Calculated properties

Formula & Space group & Case & Theory & Remark & Largest spin moment on one atom [μB] \\
\hline
monoclinic PbMn2I6 & #12 & ultrathin sheet, 1 monolayer & MS0 & - & 4.525 \\
tetragonal Rb2NiCl5 & #107 & - & WC & - & 0.691 \\
monoclinic Y2ZnMnO6 & #12 & - & r2SCAN+rVV10 & - & 2.621 \\
Sr2MgRhO6 & I4/m & - & vdW-DF2 & not the ground state; doubtful: a missing or small moment may come from starting with too little spin, or none & 0.000 \\
KNa2CrO4 & I-42m & (100) surface, 8.6 Å film & r2SCAN+rVV10 & - & 0.899 \\
L10 CoPt & - & Be substituting for Co, 1/16 substitution & HISS & - & 2.479 \\
rhombohedral NiAgF2 & #166 & - & HISS & - & 1.799 \\
rhombohedral Mn2Cr3AlSe8 & #166 & - & AK13 & - & 4.424 \\